According to HSE06, interstitial H near the interface of Al2O3 on cation-terminated In0.5Ga0.5As(001) (4.4 Å into the amorphous Al2O3 from interface 1, the upper cation-terminated (001) face of In0.5Ga0.5As against Al2O3, bonded to 1 O at charge +1, bonded to 1 Al at charge -1) (remark: one site in one model; this method missed its lab check) has an isotropic hyperfine coupling constant A_iso of the 1H nucleus with the most spin density, charge state 0 of 1437.7 MHz.